Formula  Space group  Case  Method  Remark  Result
kalsilite (KAlSiO4)  P6_3  -  PBEsol  -  reciprocal of the direction-averaged inverse hole effective mass 1.959 m_e
GaAl2P3  I-4m2  -1% biaxial strain in the (100) plane  PBEsol  -  reciprocal of the direction-averaged inverse hole effective mass 0.320 m_e; ΔE vs. the undeformed cell 2.362 meV/atom; mean in-plane stress σ_∥ (positive = tensile) -1.807 GPa
tetragonal SnSi2Ge3  I-4m2  -  r2SCAN  -  reciprocal of the direction-averaged inverse hole effective mass 0.078 m_e
monoclinic Ca4SbB3O10  Cm  -  PBE  doubtful  reciprocal of the direction-averaged inverse hole effective mass 6.602 m_e
Li8SnO6  P63cm  -  PBEsol+U  -  reciprocal of the direction-averaged inverse hole effective mass 1.962 m_e
tetragonal cesium lead triiodide  -  -  LAK  -  reciprocal of the direction-averaged inverse hole effective mass 0.244 m_e
CuAu-ordered GaAlAs2  -  -  PBE+D3(BJ)  -  reciprocal of the direction-averaged inverse hole effective mass 0.179 m_e
monoclinic Al4S3Se3  P2/m  under uniaxial strain of -1.5% in the [100] direction  PBE+D3(BJ)  doubtful  reciprocal of the direction-averaged inverse hole effective mass 0.592 m_e